Calculations on intact adsorbed AlCl3 on α-quartz-type SiO₂(10-10) with a vicinal silanol density of 7.6 per nm² (adsorption density 0.76 nm⁻²) with r2SCAN on r2SCAN+rVV10 geometries yield a change in the vacuum energy level from the adsorbate-free to the adsorbate-covered surface of 0.59 eV. Calculations on an oxygen–titanium defect pair (Oᵢ–Ti_Hf) in m-hafnium dioxide (charge -1, spin 1/2, about C1 symmetry, nucleus: Ti with 7 O at 1.86 to 2.52 Å, part of the defect, 3.61 Å from the atom with the most spin) with PBEsol on HSE06 geometries (remark: not checked against measurements; this charge is never the stable one; the sign means little, as η is near 1) yield a ⁴⁷Ti quadrupolar coupling constant of -25.0 MHz.